the reaction Ir(CH2CHCHCH2)Cp(g) + 18 H2O(g) → Ir(s) + 9 CO2(g) + 47/2 H2(g) was studied in ωB97M(2) with measured sublimation enthalpies (remark: the same calculation in ωB97M-V missed its lab check), where its reaction enthalpy at 298 K equals 6.22 eV.
the reaction WOCl4(g) + 5/3 Si3H8(g) → WSi2(s) + 2 SiCl2(g) + SiO(g) + 20/3 H2(g) was studied in ωB97M(2) with measured sublimation enthalpies and rev-vdW-DF2's formation energy of the solid (remark: the same calculation in ωB97M-V missed its lab check), where its reaction enthalpy at 298 K equals 0.25 eV.
the reaction of gaseous Ni(PF3)4 with 6 SiH2Cl2(g) to give solid NiSi2, 4 SiHCl3(g), 4 PF3(g) and 4 H2(g) was studied in ωB97M-V with measured sublimation enthalpies and rev-vdW-DF2's formation energy of the solid (remark: this method missed its lab check), where its reaction enthalpy at 298 K equals -0.50 eV.
Within ωB97M-V with measured sublimation enthalpies and rev-vdW-DF2's formation energy of the solid, the reaction Nb(CH3)3Cl2(g) + 19/2 SiHCl3(g) → NbSi2(s) + 3 SiCl3CH3(g) + 9/2 SiCl4(g) + 3 H2(g) + 7/2 HCl(g) (remark: this method missed its lab check) is found to have a reaction enthalpy at 298 K of -2.65 eV.
Within CCSD(T) with measured sublimation enthalpies, the reaction MoCl4(g) + N2H4(g) → Mo(s) + N2(g) + 4 HCl(g) is found to have a reaction enthalpy at 298 K of -1.62 eV.
Within CCSD(T) with measured sublimation enthalpies, the reaction Ru(dmbd)(CO)3(g) + 17 O3(g) → Ru(s) + 6 CO2(g) + 3 CO(g) + 17 O2(g) + 5 H2O(g) (dmbd: 2,3-dimethylbutadiene) is found to have a reaction enthalpy at 298 K of -61.09 eV.
Within CCSD(T) with measured sublimation enthalpies and rev-vdW-DF2's formation energy of the solid, the reaction Ti(N(CH3)2)2Cl2(g) + 3 SiH2I2(g) → TiSi2(s) + 2 CH3NCH2(g) + SiCl2(g) + 4 H2(g) + 6 I(g) is found to have a reaction enthalpy at 298 K of 13.90 eV.
Within ωB97M(2) with measured sublimation enthalpies and rev-vdW-DF2's formation energy of the solid, the reaction Co(EtCp)2(g) + Si2H6(g) → CoSi2(s) + 2 cyclo[C(CHCH3)CHCHCHCH](g) + 4 H2(g) (remark: the same calculation in ωB97M-V missed its lab check) is found to have a reaction enthalpy at 298 K of 1.37 eV.
the reaction Rh(CH2CHCH2)(CO)2(g) + AlI3(g) + 1/2 H2(g) → RhAl(s) + CH3CHCH2(g) + 2 CO(g) + 3/2 I2(g) was studied in CCSD(T) with measured sublimation enthalpies and rev-vdW-DF2's formation energy of the solid, where its reaction enthalpy at 298 K equals 0.95 eV.
Within ωB97M(2) with measured sublimation enthalpies, the reaction Rh(C2H4)2Cp(g) + 9 HCOOH(g) → Rh(s) + 18 CO(g) + 31/2 H2(g) (remark: the same calculation in ωB97M-V missed its lab check) is found to have a reaction enthalpy at 298 K of 12.88 eV.
Within ωB97M(2) with measured sublimation enthalpies and rev-vdW-DF2's formation energy of the solid, the reaction Co(iPr-dad)2(g) + 3/2 SiH3Cl(g) → CoSi(s) + 2 CH3CH(CH3)NCCHNC(CH3)CH3(g) + 1/2 SiHCl3(g) + 4 H2(g) (iPr-dad: 1,4-diisopropyl-1,4-diazabutadiene) (remark: the same calculation in ωB97M-V missed its lab check) is found to have a reaction enthalpy at 298 K of 2.41 eV.
the reaction 6 Al(N(CH3)2)3(g) + TiCpCl3(g) → Al3Ti(s) + 3 AlCl(g) + 18 CH3NCH2(g) + 5/2 C2H2(g) + 9 H2(g) was studied in CCSD(T) with measured sublimation enthalpies and rev-vdW-DF2's formation energy of the solid, where its reaction enthalpy at 298 K equals 33.40 eV.
the reaction WF6(g) + 3/2 SiH3CH3(g) → W(s) + 3/2 SiF4(g) + 9/4 H2(g) + 3/2 CH3(g) was studied in ωB97M(2) with measured sublimation enthalpies (remark: the same calculation in ωB97M-V missed its lab check), where its reaction enthalpy at 298 K equals -2.57 eV.
the reaction NiCp2(g) + 1/2 Si2H6(g) → NiSi(s) + 2 CpH(g) + 1/2 H2(g) was studied in ωB97M(2) with measured sublimation enthalpies and rev-vdW-DF2's formation energy of the solid (remark: the same calculation in ωB97M-V missed its lab check), where its reaction enthalpy at 298 K equals -1.12 eV.
the reaction Ta((CH3)3CN)(N(CH3)2)3(g) + 9/2 [AlH(CH3)2]2(g) → Al3Ta(s) + 6 Al(CH3)3(g) + (CH3)3CNH2(g) + 3 CH3NCH2(g) + 5 H2(g) was studied in ωB97M-V with measured sublimation enthalpies and rev-vdW-DF2's formation energy of the solid (remark: this method missed its lab check), where its reaction enthalpy at 298 K equals 5.10 eV.
the reaction 2 Ru(dmbd)(CO)3(g) + 3 SiH3CH3(g) → Ru2Si3(s) + 15/2 C2H2(g) + 6 CO(g) + 23/2 H2(g) (dmbd: 2,3-dimethylbutadiene) was studied in ωB97M-V with measured sublimation enthalpies and rev-vdW-DF2's formation energy of the solid (remark: this method missed its lab check), where its reaction enthalpy at 298 K equals 18.76 eV.
the reaction ScCp2Cl(g) + 2 [AlCl3]2(g) + 7 H2(g) → Al3Sc(s) + AlCl(g) + 2 CpH(g) + 12 HCl(g) was studied in ωB97M(2) with measured sublimation enthalpies and rev-vdW-DF2's formation energy of the solid (remark: the same calculation in ωB97M-V missed its lab check), where its reaction enthalpy at 298 K equals 18.05 eV.
the reaction 3 Ir(CH2CHCH2)3(g) + 5 SiH3CH3(g) → Ir3Si5(s) + 9 CH3CHCH2(g) + 5/2 C2H4(g) + 11/2 H2(g) was studied in ωB97M-V with measured sublimation enthalpies and rev-vdW-DF2's formation energy of the solid (remark: this method missed its lab check), where its reaction enthalpy at 298 K equals -7.27 eV.
Within ωB97M(2) with measured sublimation enthalpies and rev-vdW-DF2's formation energy of the solid, the reaction Pt(acac)2(g) + 1/2 Si2H6(g) → PtSi(s) + 2 CH3C(O)CHCCH2(g) + 1/2 H2(g) + 2 H2O(g) (acac: acetylacetonate) (remark: the same calculation in ωB97M-V missed its lab check) is found to have a reaction enthalpy at 298 K of 0.43 eV.
the reaction 3 Rh(Me-amd)(CO)2(g) + 2 Si2H6(g) → Rh3Si4(s) + 3/2 CH3CHNCH3(g) + 3/2 CH3NCCH2(g) + 3 HCN(g) + 6 CO(g) + 9 H2(g) (Me-amd: N,N'-dimethylacetamidinate) was studied in ωB97M-V with measured sublimation enthalpies and rev-vdW-DF2's formation energy of the solid (remark: this method missed its lab check), where its reaction enthalpy at 298 K equals 0.77 eV.
Within ωB97M-V with measured sublimation enthalpies and rev-vdW-DF2's formation energy of the solid, the reaction Mo((CH3)3CN)2(N(CH3)2)2(g) + 2/3 Si3H8(g) → MoSi2(s) + 2 CH3C(CH2)CH3(g) + 2 CH3NCH2(g) + 14/3 H2(g) + N2(g) (remark: this method missed its lab check) is found to have a reaction enthalpy at 298 K of -0.26 eV.
the reaction IrCl(CO)3(g) + SiHCl3(g) + 3/2 H2(g) → IrSi(s) + 3 CO(g) + 4 HCl(g) was studied in ωB97M(2) with measured sublimation enthalpies and rev-vdW-DF2's formation energy of the solid (remark: the same calculation in ωB97M-V missed its lab check), where its reaction enthalpy at 298 K equals 2.67 eV.